{"compound": "rhombohedral BaZrO3 (10-10)", "space_group": "R-3c", "system": "6.8 Å film", "method": "HSE", "surface energy [J/m2]": 1.23}
{"compound": "Ca2PbBr6", "space_group": "P-31m", "system": "(10-10) surface, 12.6 Å film", "method": "LDA", "remark": "doubtful: it includes the strain energy of another functional's geometry", "surface energy [J/m2]": 0.43}
{"compound": "rhombohedral TaIr3 (0001)", "space_group": "R-3m", "system": "17.8 Å film", "method": "r2SCAN+SOC", "density of states within about 0.2 eV of the Fermi level [states/eV per atom]": 0.543}
{"compound": "tetragonal V5Si3 (1 0 1)", "system": "8.4 Å film", "method": "PET-OMAD-S (machine-learned potential)", "surface energy [J/m2]": 2.54}
{"compound": "bcc V (10-10)", "system": "11.1 Å film", "method": "TM", "density of states within about 0.2 eV of the Fermi level [states/eV per atom]": 1.699}
{"compound": "Pb2CdSe3", "space_group": "P-3m1", "system": "neutral Pb-on-Cd antisite, 24-atom cell, from the pure elements", "method": "PET-OMat-S (machine-learned potential)", "formation energy [eV]": -0.04}
{"compound": "Mg4NiZn", "space_group": "Fmmm", "system": "Au substituting for Mg (site 2 of 2), 1 in 16", "method": "GGA-PBEsol", "density of states within about 0.4 eV of the Fermi level [states/eV per atom]": 0.416}
{"compound": "rhombohedral RbLi2YCl6", "space_group": "R-3", "system": "v_Y⁰, 40-atom cell", "method": "WC", "net spin moment of the cell [μB]": 3, "largest spin moment on one atom [μB]": 0.455}
{"compound": "trigonal Ti3TaGa2N2", "space_group": "P3m1", "system": "Sn_Ti (site 2 of 3), 1 in 12", "method": "r²SCAN", "lattice constant a [Å]": 3.010, "lattice constant c [Å]": 13.68, "change in volume per atom [%]": 2.448}
{"compound": "rhombohedral NaLa2FeO6", "space_group": "R-3", "system": "Zr_La, 1 in 6", "method": "HSE", "remark": "doubtful", "calculated widest gap near the Fermi level [eV]": 1.189}
{"compound": "LaPt4Zn", "space_group": "F-43m", "method": "TM", "density of states within about 0.4 eV of the Fermi level [states/eV per atom]": 0.405}
{"compound": "RuPtNi2Al4", "space_group": "P4mm", "method": "r²SCAN", "volume [Å³/atom]": 12.8}